{"formula": "cubic nickel monoaluminide", "sg": "#221", "case": "random distribution of nickel vacancies, c = 2.8/100 per lattice site, or 6% relative to Ni sites only, static ions, directional average", "xc": "r2SCAN + Kubo-Greenwood on PBEsol geometries", "remark": "not checked against measurements", "residual electrical resistivity [micro-ohm cm]": 10.7, "ρ_res/c (c = defect concentration) [μΩ cm per % of sites]": 3.8}
{"formula": "cubic tantalum carbide", "sg": "#225", "case": "random substitution of tantalum by silicon, c = 12.0/100 per lattice site, or 24% relative to Ta sites only, static ions, directional average", "xc": "LDA + Kubo-Greenwood on PBEsol geometries", "remark": "not checked against measurements", "residual electrical resistivity [micro-ohm cm]": 92.8, "ρ_res/c (c = defect concentration) [μΩ cm per % of sites]": 7.7}
{"formula": "amorphous Hf2Si (a-Hf2Si)", "case": "melt-quenched, static structure", "xc": "r2SCAN + Kubo-Greenwood on PBEsol geometries", "remark": "this method missed its lab check on glasses; not fully relaxed; a learned potential made the glass", "ρ0 [micro-ohm cm]": 205}
{"formula": "orthorhombic Ru2Si", "sg": "#62", "case": "random substitution of ruthenium by silicon, c = 6.2/100 per lattice site, or 9% relative to Ru sites only, static ions, directional average", "xc": "LDA + Kubo-Greenwood on PBEsol geometries", "remark": "not checked against measurements", "residual electrical resistivity [micro-ohm cm]": 176, "ρ_res/c (c = defect concentration) [μΩ cm per % of sites]": 28}
{"formula": "cubic rhodium", "sg": "#225", "case": "random substitution of rhodium by aluminum, concentration of 12.0 per 100 host sites, no thermal vibrations, isotropic average", "xc": "LDA + Kubo-Greenwood on PBEsol geometries", "remark": "not checked against measurements", "residual electrical resistivity [micro-ohm cm]": 41.9, "ρ_res/c (c = defect concentration) [μΩ cm per % of sites]": 3.5}
{"formula": "orthorhombic titanium monosilicide", "sg": "#62", "case": "random distribution of silicon vacancies, c = 3.1/100 per lattice site, or 6% relative to Si sites only, static ions, directional average", "xc": "r2SCAN + Kubo-Greenwood on PBEsol geometries", "remark": "not checked against measurements; may be somewhat high, as the method gives the perfect crystal a resistivity too; the host has few or slow carriers, so it may be off severalfold", "residual electrical resistivity [micro-ohm cm]": 140, "ρ_res/c (c = defect concentration) [μΩ cm per % of sites]": 45}
{"formula": "cubic tantalum", "sg": "#229", "case": "carbon atoms inserted at random interstitial positions, concentration of 6.0 per 100 host sites, no thermal vibrations, isotropic average", "xc": "r2SCAN + Kubo-Greenwood on PBEsol geometries", "remark": "not checked against measurements", "residual electrical resistivity [micro-ohm cm]": 31.0, "ρ_res/c (c = defect concentration) [μΩ cm per % of sites]": 5.2}
{"formula": "CoSi2", "sg": "Fm-3m", "case": "randomly placed P atoms on Si sites, 5.8 per 100 lattice sites, or 9% of the Si sites, atoms at rest, averaged over directions", "xc": "r2SCAN + Kubo-Greenwood on PBEsol geometries", "remark": "not checked against measurements; the extrapolation to zero broadening is over 20% unsure", "residual electrical resistivity [micro-ohm cm]": 4.1, "ρ_res/c (c = defect concentration) [μΩ cm per % of sites]": 0.71}
{"formula": "cubic hafnium nitride", "sg": "#225", "case": "random substitution of nitrogen by hydrogen, c = 12.0/100 per lattice site, or 24% relative to N sites only, static ions, directional average", "xc": "LDA + Kubo-Greenwood on PBEsol geometries", "remark": "not checked against measurements", "residual electrical resistivity [micro-ohm cm]": 150, "ρ_res/c (c = defect concentration) [μΩ cm per % of sites]": 12}
{"formula": "VSi2", "sg": "P6222", "case": "randomly placed interstitial O atoms, 3.2 per 100 lattice sites, atoms at rest, averaged over directions", "xc": "PBEsol + Kubo-Greenwood", "remark": "not checked against measurements; the host has few or slow carriers, so it may be off severalfold; the interstitials may not be on their most stable site; another site could change it twofold or more", "residual electrical resistivity [micro-ohm cm]": 135, "ρ_res/c (c = defect concentration) [μΩ cm per % of sites]": 43}
{"formula": "cubic tungsten", "sg": "#229", "case": "hydrogen atoms inserted at random interstitial positions, concentration of 12.0 per 100 host sites, no thermal vibrations, isotropic average", "xc": "r2SCAN + Kubo-Greenwood on PBEsol geometries", "remark": "not checked against measurements", "residual electrical resistivity [micro-ohm cm]": 8.5, "ρ_res/c (c = defect concentration) [μΩ cm per % of sites]": 0.71}
{"formula": "cubic aluminum", "sg": "#225", "case": "random substitution of aluminum by phosphorus, concentration of 12.0 per 100 host sites, no thermal vibrations, isotropic average", "xc": "r2SCAN + Kubo-Greenwood on PBEsol geometries", "remark": "not checked against measurements", "residual electrical resistivity [micro-ohm cm]": 29.3, "ρ_res/c (c = defect concentration) [μΩ cm per % of sites]": 2.4}
{"formula": "orthorhombic hafnium disilicide", "sg": "#63", "case": "random distribution of silicon vacancies, c = 5.9/100 per lattice site, or 9% relative to Si sites only, static ions, directional average", "xc": "PBEsol + Kubo-Greenwood", "remark": "not checked against measurements", "residual electrical resistivity [micro-ohm cm]": 172, "ρ_res/c (c = defect concentration) [μΩ cm per % of sites]": 29}
{"formula": "orthorhombic zirconium disilicide", "sg": "#63", "case": "random substitution of silicon by zirconium, c = 2.9/100 per lattice site, or 4% relative to Si sites only, static ions, directional average", "xc": "LDA + Kubo-Greenwood on PBEsol geometries", "remark": "not checked against measurements; many defects may have changed form on relaxing", "residual electrical resistivity [micro-ohm cm]": 145, "ρ_res/c (c = defect concentration) [μΩ cm per % of sites]": 49}
{"formula": "orthorhombic palladium monosilicide", "sg": "#62", "case": "disorder due to antisite defects, chemical long-range order 0.75 on a scale from 0 for random to 1 for ordered, stationary atoms, mean over directions", "xc": "LDA + Kubo-Greenwood on PBEsol geometries", "remark": "not checked against measurements; a cell changed shape, which a film might not allow", "residual electrical resistivity [micro-ohm cm]": 142}
{"formula": "tetragonal dimolybdenum nitride", "sg": "#141", "case": "random substitution of molybdenum by aluminum, c = 3.1/100 per lattice site, or 5% relative to Mo sites only, static ions, directional average", "xc": "r2SCAN + Kubo-Greenwood on PBEsol geometries", "remark": "not checked against measurements; the perfect host distorts too; even the perfect host changes shape in PBEsol, so it may not keep this structure", "residual electrical resistivity [micro-ohm cm]": 72.8, "ρ_res/c (c = defect concentration) [μΩ cm per % of sites]": 23}